MgCdSeTe in R3m by HSE → average electron effective mass 0.16 m_0
USb₂O₆ in #12, 2D sheet, 2 layers by LDA (remark: doubtful) → average electron effective mass 4.32 m_0
BaHfAsPO₈ in #8 by GGA-PBEsol (remark: doubtful) → average electron effective mass 1.56 m_0
Al2GaB3N6 in P31m by GGA-PBEsol → average electron effective mass 0.71 m_0
YSc2InN4 in Imma by r²SCAN → average electron effective mass 0.33 m_0
SnH₂F₂ in #4 by r2SCAN-L → average electron effective mass 0.80 m_0
CdTaNbO6 in Cm by LDA (remark: doubtful) → average electron effective mass 1.34 m_0
MoWS2Se2 in P2/m by GFN1-xTB (tight binding) (remark: doubtful) → average electron effective mass 1.09 m_0